DFT results

indium(III) phosphide, silicon-hydrogen pair (Si_In–H_i), charge +1, spin 1/2, about C3v symmetry, nucleus: In with 4 P at 2.54 to 2.55 Å, 2.55 Å from the atom with the most spin, mean of 3 alike by HSE06 (remark: this charge is never the stable one; the isotropic part lacks core polarization) => principal ¹¹⁵In hyperfine value (smallest in size) -40.7 MHz, principal ¹¹⁵In hyperfine value (middle in size) -42.5 MHz, principal ¹¹⁵In hyperfine value (largest in size) -46.2 MHz